- SnGe7P16 [Pm]: the Wannier-Mott model (on r2SCAN's masses and permittivity) Wannier-Mott exciton binding energy 0.044 eV, effective Bohr radius of the Mott-Wannier exciton 19.0 Å